Simulation summary

[HSE06 on r2SCAN geometries] amorphous InGaZnO4 quenched at 270 K/ps, O atom (bonded to 1 In and 2 Ga; 2.92 Å from the defect) at an O vacancy holding one H (charge +1; as H on metal; the missing O was bonded to 2 In and 1 Ga; nearest metals Ga at 1.9 Å, In at 2.3 Å, In at 2.6 Å, Zn at 2.8 Å and In at 3.1 Å) (remark: such values missed their lab check; a learned potential made the glass): quadrupole coupling C_Q of ¹⁷O = 4.64 MHz